Computed values

According to r2SCAN meta-GGA, LiBC₂O₄F₂ (Cmcm) has an E_hull of 82 meV per atom, a cohesive energy of 5.63 eV atom⁻¹ and a ρ of 2.11 g cm⁻³.
According to r2SCAN+rVV10, MoTeS (R3m) has a single-crystal elastic constant C11 of 175 GPa, a single-crystal elastic constant C12 of 43.3 GPa, a single-crystal elastic constant C13 of 16.5 GPa, a single-crystal elastic constant C33 of 50.2 GPa, a single-crystal elastic constant C44 of 16.0 GPa and a single-crystal elastic constant C14 of 3.6 GPa.
At the r2SCAN+rVV10 level, Cs₂PdI₂Cl₂ (Cmmm) shows a minimum Pd–Cl interatomic distance of 2.32 Å, a minimum Pd–I interatomic distance of 2.65 Å and a minimum Cs–Cl interatomic distance of 3.46 Å.
According to r2SCAN meta-GGA, MgRh₄CuGa₂ (P4/mmm) has a CIE L* of 77, a CIELAB a* of 0.00, a color parameter b* of 0.00 and a C* value in CIELAB color space of 0.00.